Calculated properties

α-Al$_2$O$_3$, H$_{i}$-N$_{O}$ associate, charge +1, spin 1/2, about C1 symmetry, nucleus: Al with 5 O at 1.78 to 1.99 Å and 1 N at 2.22 Å, 2.22 Å from the atom with the most spin; DD-PBE0 on HSE06 geometries (remark: the isotropic part lacks core polarization); isotropic component of the aluminum-27 hyperfine interaction: -18.2 MHz; axial hyperfine coupling constant b of ²⁷Al with A∥ = a + 2b: 2.66 MHz
wurtzite AlN in P6$_3$mc, As$_{N}$, charge +3, spin 1/2, about C1 symmetry, nucleus: Al with 4 N at 1.87 to 1.97 Å, 3.13 Å from the atom with the most spin; PBEsol on HSE06 geometries (remark: the isotropic part lacks core polarization); isotropic component of the aluminum-27 hyperfine interaction: 11.1 MHz; axial hyperfine coupling constant b of ²⁷Al with A∥ = a + 2b: 1.32 MHz